DFT results

pristine (010) facet of β-phase Ga₂O₃, surface Ga atom (bonded to 3 O, and to N of the adsorbate; 0.2 Å below the adsorbate-free surface's top heavy atom; one of 3 alike) beside intact adsorbed HfCp(NMe2)3, areal coverage of 0.73 per square nanometer | PBEsol ΔSCF on r2SCAN+rVV10 geometries (remark: its lab check passed, but had no case like this; the surface is metastable, as it has a lower form; partly dissociated, with a bond stretched by over 18%; its calibration, in a metal, may not carry over; a bond of the surface opens) | Ga 2p3/2 binding energy (referenced to the vacuum level of the adsorbate-free surface, calibrated to one measured line) 1122.77 eV
amorphous InGaZnO₄ with a surface OH density of 6.9 nm⁻², surface Ga atom (bonded to 4 O; 4.7 Å below the adsorbate-free surface's top heavy atom) beside the adsorbed product of the step O-H* + O-AlCl2* → (O)2AlCl* + HCl (earlier: AlCl3 monomer binds at O-H and loses Cl as HCl), areal coverage of 0.86 per square nanometer | PBEsol ΔSCF on r2SCAN+rVV10 geometries (remark: its lab check passed, but had no case like this; one small patch, and a learned potential made the glass; the surface is metastable, as it has a lower form; its calibration, in a metal, may not carry over; the product may have lower forms) | Ga 2p3/2 binding energy (referenced to the vacuum level of the adsorbate-free surface, calibrated to one measured line) 1121.33 eV